reaction Ru(cyclo[CCHCHCHCHCH])(tmm)* → Ru(tmm)* + cyclo[CCHCHCHCHCH]* on Ru(0001), tmm: trimethylenemethane by optB88-vdW//rev-vdW-DF2 (remark: the same calculation in rev-vdW-DF2 missed its lab check) -> E_TS − E_IS, with the adsorbed reactant as initial state 0.77 eV
isolated Ir adatom on Ir(111) with 0.25 ML of Zr substituted into the surface layer by transition-state theory on PBEsol with r2SCAN+rVV10's prefactor (remark: not checked against measurements; functionals disagree on its spin; the added element's arrangement is assumed; the prefactor is assumed, and may be tenfold off) -> adatom-surface atom exchange rate per path at 25 °C 5e-10 s⁻¹, adatom-surface atom exchange rate per path at 100 °C 1e-05 s⁻¹, adatom-surface atom exchange rate per path at 250 °C 0.88 s⁻¹, adatom-surface atom exchange rate per path at 400 °C 470 s⁻¹
polar o-HfO2 with 9.38% of the cations replaced by Mg and 4.69% of the O sites left vacant as compensation, zero pressure, one Hf29Mg3O61 SQS by HSE (remark: not checked against measurements; uncertain, as one strain is very soft) -> K_VRH 194 GPa, VRH shear modulus 88 GPa
low-density amorphous InGaZnO4 (4.75 g/cm³), O atom (of a hydroxyl; neighbours Zn at 1.96 Å (which has 4 O), In at 2.22 Å (5 O); H at 0.963 Å; 0.96 Å from the defect) at interstitial H (charge -1; as a hydroxyl; nearest metals Zn at 2.4 Å, In at 2.7 Å, Ga at 3.0 Å, Zn at 3.4 Å and Zn at 4.0 Å) by r²SCAN (remark: such values missed their lab check; a learned potential made the glass; metals trap two of the electrons, and in HSE06 such forms are almost never as stable as charge +1; includes a lasting rearrangement of the glass) -> C_Q(¹⁷O) -7.32 MHz, η_Q 0.50
dissociation of adsorbed CHC into adsorbed C2 and H on Cu(111) by RPBE//rev-vdW-DF2 -> E_TS − E_IS, with the adsorbed reactant as initial state 1.51 eV
gaseous GeH3(SH), name: (sulfanyl)germane by CCSD(T)//ωB97X-D3(BJ) (remark: not checked against measurements) -> IP_vert 9.74 eV, adiabatic ionization energy (AIE) 9.47 eV
an O vacancy in amorphous In-Ga-Zn oxide (In:Ga:Zn = 1:3:2), 168-atom sample no. 1 by DD-PBE0 + transition-state theory with r2SCAN prefactors (remark: a learned potential made the glass; not checked against measurements; corrected for the glass's own relaxation) -> Arrhenius E_a of defect diffusivity D, charge +2, 100–400 °C 1.67 eV, log₁₀(D₀ / cm² s⁻¹) for charge state +2, 100–400 °C -1.5
isolated Ir⁰–Bi⁰ atom pair, energies in the center-of-mass system, collision at zero impact parameter, lowest state found by scalar-relativistic MP2 (remark: not checked against measurements; lacks spin-orbit coupling, which matters here) -> r_min(E = 30 eV) 1.562 angstrom, r_min(E = 100 eV) 1.310 angstrom
β-Si3N4(0001) with 6.0 OH/nm² and 6.0 NH/nm², reaction [C4H12NSi]* + Ru(tmm)(CO)3 → [C4H12NSi]Ru(tmm)(CO)2* + CO (Ru(tmm)(CO)3 = tricarbonyl(trimethylenemethane)ruthenium) at a full inhibitor layer of bis(dimethylamino)dimethylsilane (bound by SiMe2(NMe2)2 + H* → SiC4H12N* + C2H7N; 2.0 per nm²), A = 1.50 nm² per cell by optB88-vdW//r2SCAN+rVV10 (remark: not checked against measurements; the slab has a lower form) -> reaction energy to the adsorbed products, relative to the separated reactants 0.59 eV, energy of the separated products relative to the separated reactants 0.76 eV
wurtzite ZnO with Ca on 50% of the cation sites, stress-free, one quasi-random Zn24Ca24O48 cell by r2SCAN+rVV10 (remark: not checked against measurements) -> a 3.605 angstrom, unit-cell parameter c 4.944 angstrom
amorphous SiO2 bearing 4.1 OH per nm², with adsorbed HfBr4, intact molecule, surface coverage 0.69 nm^-2 by rev-vdW-DF2//r2SCAN+rVV10 (remark: the same calculation in r2SCAN+rVV10 missed its lab check; distant slab atoms move, so it may depend on the cell's size; one small patch, and a learned potential made the glass; the surface is metastable, as it has a lower form) -> adsorption energy (negative if bound) -0.95 eV
Ge (No. 227), B on Ge's site at the coherent twin boundary on (111), charge state -1 by r2SCAN (VASP) (remark: not checked against measurements) -> E_seg at the site nearest the fault plane, negative for binding 0.072 eV, segregation energy at the lowest-energy site near the fault (negative = bound) 0.004 eV
surface reaction SiCl2OC(CH3)(CHC(CH3)(O))(ads) → acac(ads) + SiCl2(ads) on PtSi(011) with Si termination (lattice parameters b < a < c), acac: acetylacetonate by rev-vdW-DF2 (remark: not checked against measurements) -> ΔE_rxn (species adsorbed separately) 0.80 eV
the gas-phase dissociative electron attachment e⁻ + SnH2(NH2)2 → SnH2(NH2) + NH2⁻ by PBE0-D3(BJ)//ωB97X-D3(BJ) (remark: not checked against measurements) -> minimum energy thermochemically required for the reaction at 0 K 2.45 eV
reaction of adsorbed Cp with adsorbed atomic O to form adsorbed cyclo[CCHCHCHCH] and adsorbed OH on Rh(211) by rev-vdW-DF2 -> C-H separation at the saddle point for the dissociating bond 1.45 angstrom, H-O bond length in the transition state (forming bond) 1.18 angstrom, modulus of the imaginary harmonic frequency of the transition structure on a rigid slab 1271 cm^-1, transition-state net Bader charge of the adsorbate -0.85 e, ZPVE correction to the forward barrier height -0.17 eV
4H-CSi, Se_C, 4H polytype, C(h) site, q = 0 by HSE06 (partly with r2SCAN force constants) + T-matrix (remark: not checked against measurements; from a small supercell, whose images affect the defect strongly) -> resonance frequency for phonon scattering 5.3 THz
single interstitial W atom in a-Ta36Si14N50, relaxed from the largest voids, site-averaged by RPBE on r2SCAN geometries (remark: the same calculation in r2SCAN missed its lab check; a learned potential made the glass; the glass settled further at some sites; a lower path may be missing; single hops understate the barrier to diffusion) -> smallest single-jump activation barrier 1.79 eV, solution energy at the easiest hop's saddle against bulk W 3.19 eV
the gas-phase ion-pair formation e⁻ + ZrCp(NH2) → Zr(NH2)⁺ + Cp⁻ + e⁻ by PBE0-D3(BJ)//ωB97X-D3(BJ) (remark: not checked against measurements) -> minimum energy thermochemically required for the reaction at 0 K 8.81 eV
amorphous In-Ga-Zn-O (In:Ga:Zn = 1:3:6), Zn atom (neighbours O at 2.00, 2.02 and 2.06 Å; nearest metal Zn at 2.72 Å; 2.1 Å from the defect) at an O vacancy (charge +1; the missing O was bonded to 1 Ga and 3 Zn; nearest metals Zn at 1.8 Å, Zn at 2.1 Å, Zn at 2.3 Å, Ga at 2.7 Å and Zn at 2.9 Å) by LAK on r2SCAN geometries (remark: a learned potential made the glass; this form is never the stable one in HSE06) -> atomic s spin population ρ_s in the PAW sphere 0.070 electrons, atomic p spin population (PAW sphere) 0.060 electrons, d spin density integrated over the atom's PAW sphere 0.001 electrons
PH2* dissociation to PH* + H* on the NiSi(111) surface exposing both Ni and Si by harmonic transition-state theory on RPBE//rev-vdW-DF2 (remark: the surface itself rearranges) -> log10 of the forward rate constant in s⁻¹ at 200 °C 8.8, log10 of the forward rate constant in s⁻¹ at 300 °C 9.4, log10 of the forward rate constant in s⁻¹ at 400 °C 9.9, log10 k_b (s⁻¹ per site, unit coverages) at 300 °C 5.5
bare CuO(111), reaction Cu* + 2 HCOOH(g) → Cu vacancy holding 2 H + Cu(HCOO)2(g) at a top Cu atom (originally bonded to 3 O), 1.39 nm² cell by RPBE//r2SCAN+rVV10 (remark: r2SCAN+rVV10 missed its lab check on which materials etch; another spin state is close in energy; its electronic state is in doubt; r2SCAN+rVV10 distorts this crystal's cell) -> overall reaction energy per atom removed -0.10 eV
Ta(N(CH3)2)2 adsorbate on the Al-terminated Al3Ta(110) slab by r2SCAN+rVV10//rev-vdW-DF2 (remark: the same calculation in rev-vdW-DF2 missed its lab check) -> E_f (vs. Ta(s), CH4(g), NH3(g), H2(g)) 3.14 eV
Ta (No. 229), free-standing 1.15 nm thick (111) film, at 300 K, for charge transport in the [10-1] direction in a slab of 12 atomic planes by PBEsol on rescaled r2SCAN geometries (remark: not checked against measurements; functionals differ widely on its moments) -> conductance per unit width in the ballistic limit (Fermi energy shifted by -0.2 eV) 10.8 G₀/nm, conductance per unit width in the ballistic limit (Fermi energy shifted by -0.1 eV) 9.04 G₀/nm, conductance per unit width in the ballistic limit (Fermi energy shifted by +0.1 eV) 7.07 G₀/nm, conductance per unit width in the ballistic limit (Fermi energy shifted by +0.2 eV) 7.28 G₀/nm
cubic diamond (C), S_C, lowest formation energy configuration for each q by DD-r2SCAN -> (2+/+) double donor level above the valence band 2.54 eV, linear pressure coefficient of ε(+2/+1) − E_VBM 3 meV/GPa, linear pressure coefficient of E_CBM − ε(+2/+1) 3 meV/GPa
Si2H6 on Si-terminated TaSi2(10-12) by detailed balance with unit sticking on optB88-vdW//rev-vdW-DF2 (remark: the same calculation in rev-vdW-DF2 missed its lab check on binding energies; an adsorbate has partly split) -> log10(k_d/s⁻¹) for desorption at 200 °C 5.5, log10(k_d/s⁻¹) for desorption at 300 °C 7.6, log10(k_d/s⁻¹) for desorption at 400 °C 9.0
shorted Hf0.5Zr0.5O2-based FeCAP (Pca21 phase, (001) orientation) with CoSi2(001) electrodes terminated by silicon, 12 cation layers thick, ordered alloy, fluorite-type CoSi2 strained to match the film, abrupt interfaces, single domain, polarization referenced to cubic fluorite by PBEsol on r2SCAN+rVV10 geometries (remark: not checked against measurements; the electrode is strained by up to 5.1%) -> electric field across the film thickness (negative when opposing the polarisation) 0.0 MV/cm
polar orthorhombic (Pca21) ZrO2 with Te on 3.12% of the cation sites, stress-free, one quasi-random Zr31TeO64 cell, single domain, axis 1 the long one and 3 along the polarization as counted from fluorite by r2SCAN+rVV10 (remark: not checked against measurements) -> piezoelectric tensor component d33 -2.1 pm/V, piezoelectric tensor component d31 -2.7 pm/V, piezoelectric tensor component d32 -2.8 pm/V, piezoelectric tensor component d15 -2.8 pm/V, piezoelectric tensor component d24 8.3 pm/V, effective thin-film piezoelectric constant d33,f, clamped in plane, along c -3.90 pm/V
the gas-phase protolysis AlH(CH3)2 + CH3OH → Al(CH3O)(CH3)2 + H2 by transition-state theory with Eckart tunneling on CCSD(T)//ωB97X-D3(BJ) (remark: the same calculation in ωB97M-V missed its lab check on rates; overstated, as the saddle lies below the reactants) -> base-10 logarithm of the limiting high-pressure rate constant k_∞ in cm³ molecule⁻¹ s⁻¹ at 100 °C -10.4, base-10 logarithm of the limiting high-pressure rate constant k_∞ in cm³ molecule⁻¹ s⁻¹ at 200 °C -11.2, base-10 logarithm of the limiting high-pressure rate constant k_∞ in cm³ molecule⁻¹ s⁻¹ at 300 °C -11.6, base-10 logarithm of the limiting high-pressure rate constant k_∞ in cm³ molecule⁻¹ s⁻¹ at 400 °C -11.9
amorphous Ga2O3, Ga atom (bonded to 4 O; 3.23 Å from the defect) at an O vacancy holding two H (charge 0; as two H on metals; the missing O was bonded to 4 Ga; nearest metals Ga at 1.8 Å, Ga at 2.1 Å, Ga at 2.2 Å, Ga at 2.3 Å and Ga at 3.2 Å) by LAK on r2SCAN geometries (remark: such values missed their lab check; a learned potential made the glass) -> ⁷¹Ga quadrupole coupling constant (C_Q) 24.0 MHz
isolated Ne⁰–Hg⁰ atom pair, lowest state found, V(r)/(Z_1Z_2e²/4πε_0r) by scalar-relativistic r2SCAN (remark: not checked against measurements) -> screening function at an interatomic distance of 1.2 Å 0.00459, screening function at an interatomic distance of 1.3 Å 0.00325, screening function at an interatomic distance of 1.4 Å 0.00231, screening function at an interatomic distance of 1.5 Å 0.00164, screening function at an interatomic distance of 1.6 Å 0.00118, screening function at an interatomic distance of 1.8 Å 0.000614
aqueous reaction HF + H7F2N3Si3 (SMILES F[Si]1(F)N[SiH2]N[SiH2]N1) → SiF3(NHSiH2NHSiH2NH2), 1 M undissociated species in pure water, implicit solvent only by DLPNO-CCSD(T)/CBS//B3LYP-D4 plus ωB97M-V/SMD solvation (remark: checked against only a few measurements; the continuum hydrates HF too weakly) -> ΔG at 25 °C -40.2 kJ/mol
adsorbed SiO on the Al-terminated γ-TiAl(110) surface by RPBE//rev-vdW-DF2 (remark: the same calculation in rev-vdW-DF2 missed its lab check; some starts fell apart, so it may be short-lived) -> adsorption energy E_ads (negative = bound) -2.28 eV, formation energy w.r.t. H2O(g) + SiH4(g) + H2(g) -0.92 eV